Simulation summary

r²SCAN+rVV10 run on (101) surface of α-cristobalite SiO2 with 4.9 Q³ silanols/nm², band of the bend of OH bonded to Si (mixed with the Si-O stretch of OH bonded to Si; motion of the slab's own bonds; the higher in wavenumber of 2 such; 2 modes per cell) at the reacting site after the step Y-O-H* + HfCl4 → Y-O-HfCl3* + HCl (earlier: YCp3 binds at O-H and loses Cp as CpH, then H2O replaces the grafted group's Cp with OH, releasing CpH (twice)), 1.6 nm² cell (remark: such values missed their lab check in r2SCAN+rVV10; one OH had gained or lost an atom beforehand, which the equation doesn't show; the product may have lower forms) finished: harmonic frequency ω of the band's lowest-frequency mode = 948 1/cm, upper end of the band's harmonic frequency range = 964 1/cm, harmonic frequency ω seen with the IR field perpendicular to the surface plane = 951 1/cm, harmonic vibrational wavenumber for polarisation in the surface plane = 959 1/cm
r²SCAN+rVV10 run on β-Si3N4(0001) with 6.0 NH2 and 6.0 NH per nm², band of the scissor of NH2 bonded to Hf (mixed with the scissor of NH2 bonded to Hf and Si; 3 modes per cell) at the reacting site before the step N-H* + N-Hf(NH2)3* → (N)2Hf(NH2)2* + NH3 (earlier: HfCl4 binds at N-H and loses Cl as HCl, then NH3 replaces the grafted group's Cl with NH2, releasing HCl (three times)), 1.5 nm² cell (remark: such values missed their lab check in r2SCAN+rVV10) finished: harmonic frequency ω of the band's lowest-frequency mode = 1534 1/cm, upper end of the band's harmonic frequency range = 1569 1/cm, harmonic frequency ω seen with the IR field perpendicular to the surface plane = 1565 1/cm, harmonic vibrational wavenumber for polarisation in the surface plane = 1537 1/cm